According to RPBE, H at the Σ5 symmetric tilt grain boundary on the (310) plane with [001] tilt axis in fcc Au (area per solute atom of 0.54 nm²) (remark: the same calculation in r2SCAN missed its lab check) has a min E_seg vs. interstitial solute in bulk Au (E_seg < 0: segregation favored) of -0.35 eV.